Simulation summary

According to r²SCAN, Ba6SnNb4O18 in R-3m has an E_hull of 0.0 meV/atom, an atomisation energy per atom of 6.27 eV per atom, a volumetric mass density of 6.39 g cm⁻³ and an E_form (SOC) of -3.085 eV per atom.

At the r²SCAN+SOC level, holes in AuGaO2 in R-3m (remark: The undoped crystal's own electrons and holes change the coefficient by 10 μV/K or more up to 10¹⁸ per cm³ at 300 K, up to 10²⁰ at 600 K and up to 10²⁰ at 900 K, and the second set's often at heavier doping and lower temperature too. Those values hang on the gap, and on giving electrons and holes the same relaxation time. r2SCAN usually makes a gap too narrow. HSE06 gives these bands a gap of 0.94 eV) shows a thermoelectric power at 600 K and a carrier density of 1e+18 cm⁻³ of 80 μV K⁻¹, a thermoelectric power at 600 K and a carrier density of 1e+19 cm⁻³ of 192 μV K⁻¹, a thermoelectric power at 600 K and a carrier density of 1e+20 cm⁻³ of 282 μV K⁻¹ and a thermoelectric power at 600 K and a carrier density of 1e+21 cm⁻³ of 134 μV K⁻¹.

At the HSE06+SOC level, conduction electrons in BaSn2S3 in P21/m, monoclinic shows a thermoelectric power at 900 K and a carrier density of 1e+18 cm⁻³ of -617 μV K⁻¹, a thermoelectric power at 900 K and a carrier density of 1e+19 cm⁻³ of -419 μV K⁻¹, a thermoelectric power at 900 K and a carrier density of 1e+20 cm⁻³ of -223 μV K⁻¹ and a thermoelectric power at 900 K and a carrier density of 1e+21 cm⁻³ of -73 μV K⁻¹.

At the HSE06+SOC level, electrons in Ca6Si2NF in Fm-3m shows a (S²σ/τ)_max at T = 300 K of 4.7 ×10¹⁰ W/(m K² s), a (S²σ/τ)_max at T = 600 K of 13 ×10¹⁰ W/(m K² s) and a (S²σ/τ)_max at T = 900 K of 23 ×10¹⁰ W/(m K² s).

According to HSE06+SOC, conduction electrons in trirutile MgSb2O6 has a thermoelectric power at 900 K and a carrier density of 1e+18 cm⁻³ of -487 μV K⁻¹, a thermoelectric power at 900 K and a carrier density of 1e+19 cm⁻³ of -292 μV K⁻¹ and a thermoelectric power at 900 K and a carrier density of 1e+20 cm⁻³ of -121 μV K⁻¹.

At the PBEsol+SOC level, Nb2Sn in I4/mmm, tetragonal shows a TCR at 300 K of 0.37 % per K, a specific electrical resistance at 77 K of 3.1 μΩ-cm, a lowest 8 nm nanowire resistivity among the three axes at 300 K of 31 μΩ-cm, a 300 K current-weighted mean free path of conduction electrons of 7.4 nm, a Drude relaxation time at 300 K of 13 fs and an electron thermal conductivity ke at 300 K (WF law) of 32 W m-1 K-1.

According to r²SCAN+U, ZnCo(PO4)(OH) in P-1, triclinic has a constant-volume specific heat capacity at 298 K of 0.614 kJ/(kg K).

At the r²SCAN+rVV10 level, K3SbSe3 in P213 (at 300 K) shows a frequency at 50% cumulative lattice thermal conductivity of 23 1/cm and a frequency at 90% cumulative lattice thermal conductivity of 56 1/cm.

According to r²SCAN+U, Ca2NbWO6 in P21/c, monoclinic (at 300 K) has a cubic anharmonic force as a percentage of the harmonic force at classical thermal displacements of 16, a percent of heat-carrying phonon scattering due to four-phonon processes of 9 and a percentage of κ_lat carried by phonon coherences of 10.

According to r²SCAN+rVV10, WSeS in P-3m1, trigonal (at 300 K) has a cubic anharmonic force as a percentage of the harmonic force at classical thermal displacements of 12, a percent of heat-carrying phonon scattering due to four-phonon processes of 4 and a percentage of κ_lat carried by phonon coherences of 0.00.

At the r²SCAN+U level, SrCoF5 in C2/c, monoclinic shows an ω_max of 674 1/cm, a frequency of the uppermost LO branch as q → 0 of 674 1/cm, a DOS-weighted average phonon frequency ωav of 255 1/cm, a Debye temperature ΘD based on the mean phonon frequency ⟨ω⟩ of 489 K, a maximum phonon gap of 31 1/cm and an energy of zero-point lattice vibrations of 47.4 meV/atom.

According to r²SCAN, Hg6Si2O7 in C2/m, monoclinic (at 300 K) has a median vg (heat carriers, lowest-κ direction) of 0.91 km s⁻¹ and a median heat-carrier lifetime in the least thermally conductive direction of 9.7 ps.

At the r²SCAN+rVV10 level, La2ZnS4 in Pnma, orthorhombic (at 600 K) shows a lattice thermal conductivity κL in the a direction of 0.86 W m-1 K-1, a lattice thermal conductivity κl in the b direction of 1.4 W m-1 K-1 and a κL along c of 1.1 W m-1 K-1.

At the HSE06+SOC level, La4N2Te2S in C2/m, monoclinic shows an undoped electrical conductivity over relaxation time at 600 K of 0.00015 ×10¹⁸ per Ω m s and an undoped electrical conductivity over relaxation time at 900 K of 0.0094 ×10¹⁸ per Ω m s.

At the r²SCAN+SOC level, Cu2CdGeTe2S2 in Fmm2, orthorhombic (remark: The undoped crystal's own electrons and holes change the coefficient by 10 μV/K or more up to 10¹⁸ per cm³ at 300 K, up to 10¹⁹ at 600 K and up to 10²⁰ at 900 K, and the second set's often at heavier doping and lower temperature too. Those values, of which some even have their sign reversed, hang on the gap, and on giving electrons and holes the same relaxation time. r2SCAN usually makes a gap too narrow. HSE06 gives these bands a gap of 0.72 eV) shows a Seebeck coefficient Sa of the undoped material at 300 K of 28 μV K⁻¹, a Seebeck coefficient Sa of the undoped material at 600 K of 50 μV K⁻¹, a Seebeck coefficient Sa of the undoped material at 900 K of 50 μV K⁻¹, an intrinsic Seebeck coefficient along the b axis at 300 K of -420 μV K⁻¹, an intrinsic Seebeck coefficient along the b axis at 600 K of -274 μV K⁻¹ and an intrinsic Seebeck coefficient along the b axis at 900 K of -214 μV K⁻¹.

According to HSE06, the P(2p3/2) photoemission peak of black ZnP2 has a core-level-to-VBM binding energy difference of 129.04 eV.